Computed values

- diamond cubic Si (Fd-3m), Zn on Si's site next to Zn on Si's site, charge 0, spin 1, about D3d symmetry, nucleus: Si with 4 Si at 2.35 to 2.36 Å, 5.87 Å from the atom with the most spin, mean of 12 alike: PBEsol on HSE06 geometries (remark: the ground state is unsure; probably depends on the cell's size) net spin within the atom's Voronoi cell 0.007 electrons
- C (Fd-3m), F on C's site, charge -2, spin 1/2, about Cs symmetry, nucleus: C with 4 C at 1.52 to 1.55 Å, 2.31 Å from the atom with the most spin: r2SCAN on HSE06 geometries net spin within the atom's Voronoi cell 0.039 electrons
- baddeleyite (O2Zr), Zr(i) center, charge +1, spin 1/2, about C1 symmetry, nucleus: Zr with 7 O at 2.06 to 2.33 Å and 1 Zr at 2.57 Å, 2.57 Å from the atom with the most spin: r2SCAN on HSE06 geometries net spin within the atom's Voronoi cell 0.056 electrons
- hafnon (HfO4Si), Al(Si) center, charge +1, spin 1, about C2 symmetry, nucleus: Hf with 8 O at 2.05 to 2.29 Å, 2.19 Å from the atom with the most spin, mean of 2 alike: DFT-HSE06 (remark: a lower, rearranged state exists) net spin within the atom's Voronoi cell -0.010 electrons, integrated p spin density inside the atomic PAW sphere -0.001 electrons, integrated d spin density inside the atomic PAW sphere -0.010 electrons
- 4H-CSi (P63mc), Co(Si) center, 4H polytype, charge 0, spin 1/2, on the hexagonal site of Si, about Cs symmetry, nucleus: Co with 4 C at 1.92 to 1.96 Å, part of the defect and with the most spin: r2SCAN on HSE06 geometries (remark: may be spin-contaminated) net spin within the atom's Voronoi cell 0.862 electrons
- zinc-blende SiGe (F-43m), interstitial Fe, an ordered alloy, charge +1, spin 3/2, about C3v symmetry, nucleus: Si with 4 Ge at 2.40 Å, 4.58 Å from the atom with the most spin, mean of 6 alike: r2SCAN on HSE06 geometries net spin within the atom's Voronoi cell 0.005 electrons
- β-N4Si3, Ta(i) center, charge -2, spin 1/2, about C1 symmetry, nucleus: Si with 4 N at 1.83 to 1.93 Å, 2.85 Å from the atom with the most spin: DFT-HSE06 (remark: a lower, rearranged state exists) net spin within the atom's Voronoi cell 0.010 electrons, s contribution to the site's PAW-sphere spin magnetisation -0.004 electrons, integrated p spin density inside the atomic PAW sphere -0.002 electrons, integrated d spin density inside the atomic PAW sphere 0.001 electrons
- corundum (Al2O3), Hf(Al) center, charge 0, spin 1/2, about C3 symmetry, nucleus: Hf with 6 O at 2.02 to 2.17 Å, part of the defect and with the most spin: r2SCAN on HSE06 geometries net spin within the atom's Voronoi cell 0.606 electrons
- alpha-quartz O2Si (P3221), C(O)-C(Si) complex, charge -1, spin 1/2, about C1 symmetry, nucleus: Si with 3 O at 1.63 to 1.66 Å and 1 C at 1.85 Å, 1.85 Å from the atom with the most spin: DD-PBE0 on HSE06 geometries (remark: this charge is never the stable one) net spin within the atom's Voronoi cell 0.027 electrons
- monoclinic HfO2 (P21/c), Ti on Hf's site next to a vacancy of O, charge -1, spin 1/2, on the O site with 3 Hf at a mean 2.08 Å, about C1 symmetry, nucleus: Hf with 6 O at 2.03 to 2.28 Å, 3.79 Å from the atom with the most spin: DFT-HSE06 net spin within the atom's Voronoi cell -0.087 electrons, s contribution to the site's PAW-sphere spin magnetisation -0.002 electrons, integrated p spin density inside the atomic PAW sphere -0.002 electrons, integrated d spin density inside the atomic PAW sphere -0.046 electrons
- zinc-blende GaP (F-43m), vacancy of P, charge -2, spin 1/2, about C2 symmetry, nucleus: Ga with 3 P at 2.39 to 2.58 Å and 1 Ga at 2.73 Å, 3.25 Å from the atom with the most spin, mean of 2 alike: PBEsol on HSE06 geometries (remark: this charge is never the stable one) net spin within the atom's Voronoi cell 0.062 electrons
- zinc-blende GaAs (F-43m), F on As's site, charge +1, spin 1/2, about Cs symmetry, nucleus: Ga with 4 As at 2.45 to 2.46 Å, 4.04 Å from the atom with the most spin, mean of 2 alike: r2SCAN on HSE06 geometries (remark: this charge is never the stable one) net spin within the atom's Voronoi cell 0.023 electrons
- GaInO4Zn (P2/m), Ag(Ga) center, Ga and Zn ordered in rows, charge +1, spin 1/2, about Cs symmetry, nucleus: In with 6 O at 2.13 to 2.23 Å, 4.86 Å from the atom with the most spin, mean of 2 alike: DFT-HSE06 net spin within the atom's Voronoi cell 0.000 electrons
- rutile GeO2, N(O) center, charge +2, spin 1/2, about C1 symmetry, nucleus: Ge with 5 O at 1.76 to 2.18 Å and 1 N at 1.86 Å, 1.86 Å from the atom with the most spin: DD-PBE0 on HSE06 geometries (remark: this charge is never the stable one) net spin within the atom's Voronoi cell -0.007 electrons
- α-GaN, Al(Ga)-V(Ga) complex, charge 0, spin 3/2, about Cs symmetry, nucleus: Ga with 4 N at 1.91 to 1.96 Å, 3.83 Å from the atom with the most spin, mean of 2 alike: DD-PBE0 on HSE06 geometries net spin within the atom's Voronoi cell -0.004 electrons
- rutile O2Sn (P42/mnm), N(O)-V(O) complex, charge +2, spin 1/2, about C2v symmetry, nucleus: Sn with 5 O at 2.03 to 2.06 Å and 1 N at 2.25 Å, 2.25 Å from the atom with the most spin: PBEsol on HSE06 geometries net spin within the atom's Voronoi cell -0.004 electrons